Formula & System & Theory & Remark & Bader charge of Ru (ground state) [e] & Bader charge of Ru (with the core hole, counting its charge) [e] \\
\hline
clean RuAl(110) & surface Ru atom (bonded to 6 Al and 4 Ru, and to N of the adsorbate; 0.1 Å above the adsorbate-free surface's top heavy atom; one of 2 alike) beside intact adsorbed N2H4, coverage 1.00 × 10¹⁴ cm⁻² & r2SCAN on r2SCAN+rVV10 geometries & - & -1.50 & -1.38 \\
Ru(0001), with a full layer of H in fcc hollows & surface Ru atom (bonded to 9 Ru, and to F of the adsorbate; level with the adsorbate-free surface's top heavy atom) beside reacted ClF3 (split into ClF2 (on Ru) and F (on Ru)), coverage 0.99 per nm² & r2SCAN on r2SCAN+rVV10 geometries & other products may be lower & 0.35 & 0.02 \\